Calculated properties

1. RuCoNi (space group P2₁/m, monoclinic), +1.5% biaxial strain in the (100) plane: DFT-PBEsol DOS within ~0.2 eV of E_F 1.443 states/eV per atom, spin polarisation in the vicinity of the Fermi level -16.49 %, maximum local spin moment 1.156 Bohr magnetons, E_strain 7.505 meV/atom, average of the two in-plane principal stresses (tension taken as positive) 6.917 GPa
2. CuGaSn (space group I4mm, tetragonal): DFT-PBEsol DOS within ~0.2 eV of E_F 0.394 states/eV per atom, average Fermi velocity 11.36 10⁵ m/s
3. WReS₄, nanosheet: DFT-PBEsol DOS within ~0.2 eV of E_F 0.476 states/eV per atom
4. TaWAs₂ (space group Pmm2, orthorhombic), -3.6% biaxial strain in the (100) plane, other dimensions held: r2SCAN+SOC DOS within ~0.2 eV of E_F 0.349 states/eV per atom, average Fermi velocity 4.531 10⁵ m/s